| crystal | space group | method | theoretical energy band gap [eV] | experiment |
|---|---|---|---|---|
| HfTiO4 (hafnium titanate) | Cmmm | DFT-HSE06 | 3.7 | HfTiO4 (orthorhombic, Pbcn): optical gap 3.42 eV (film, annealed, indirect allowed transition, XPS Hf:Ti 0.38:0.62, optical absorption) |
| PbSb2Te4 | R-3m | PBEsol0 | 1.0 | - |